According to PBE+D3(BJ), beryllium bromide [Ibam] (+3% uniaxial deformation along [001]) has a longest distance from Br to its first shell of neighbours of 2.198 Å and a mean transverse strain of -0.549 %. At the PBE level, SnCs2Br3I3 [Fmm2] shows a longest distance from Br to its first shell of neighbours of 2.677 Å. At the PBEsol level, Rb3Ge3Br2ClI6 [Cm] (under biaxial strain of +1.5% in the (001) plane) shows a longest distance from Br to its first shell of neighbours of 2.549 Å and a strain normal to the (001) plane of -1.782 %. At the PBEsol level, CaCsI2Br [Pmmm] shows a longest distance from Br to its first shell of neighbours of 2.774 Å. At the PBE+D3(BJ) level, TiF2Br2 [Cmmm] (under biaxial strain of +2% in the (010) plane) shows a longest distance from Br to its first shell of neighbours of 2.398 Å and a strain normal to the (010) plane of -0.467 %. At the r2SCAN level, ZnN4H8Br2 [C2/m] (under biaxial strain of +2% in the (001) plane) shows a longest distance from Br to its first shell of neighbours of 2.521 Å and a strain normal to the (001) plane of -0.958 %. At the PBEsol level, orthorhombic cesium lead tribromide [Pnma] (under biaxial strain of -2.4% in the (001) plane) shows a longest distance from Br to its first shell of neighbours of 3.188 Å and a strain normal to the (001) plane of 2.206 %. At the PBEsol level, Bi7Br3 [C2/m] (at 3 GPa) shows a longest distance from Br to its first shell of neighbours of 3.254 Å and a change in volume of -10.39 %. According to PBEsol, calcium bromide chloride [P2/m] (under biaxial strain of +1.2% in the (001) plane) has a longest distance from Br to its first shell of neighbours of 2.886 Å and a strain normal to the (001) plane of -1.835 %. According to r²SCAN+D3(BJ), MoTe4Br [P-1] (at 2 GPa) has a longest distance from Br to its first shell of neighbours of 3.127 Å and a change in volume of -6.774 %. At the PBEsol level, AgNa4F3Br2 [Immm] (+2% uniaxial deformation along [010]) shows a longest distance from Br to its first shell of neighbours of 3.000 Å and a mean transverse strain of -0.370 %. According to rev-vdW-DF2, MnBr2 [C2/m] (at 0.5 GPa) has a longest distance from Br to its first shell of neighbours of 2.676 Å and a change in volume of -2.258 %.